Task: estimate the rev-vdW-DF2 result for the (110) surface of tetragonal SrHN (I4mm) (15.9 Å film).
Answer: ionization energy 2.58 eV